{"formula": "tetragonal Zr2La2O5Te2", "sg": "I4/mmm", "case": "at 6 gigapascals", "xc": "PBEsol", "lowest optical phonon at the zone centre (negative if imaginary) [cm⁻¹]": 49.69}
{"formula": "trigonal BeMgSbH", "sg": "P3m1", "xc": "PBEsol+D3(BJ)", "density of states within about 0.2 eV of the Fermi level [states/eV per atom]": 0.131}